DFT results

At the ωB97M-V/SMD//B3LYP-D4 with no outer waters level, aqueous [WO3(C3H4O3)]²⁻ (distorted trigonal bipyramidal, singlet, ligand bound by 1 alcohol O and 1 carboxyl O; ligand, in any protonation state: L-lactate) shows a Wiberg bond order from W to the ligand's alcohol O of 0.66, a Wiberg bond order from W to the ligand's carboxyl O of 0.27, a lowest Wiberg bond order from W to oxo of 1.41 and a highest Wiberg bond order from W to oxo of 1.44.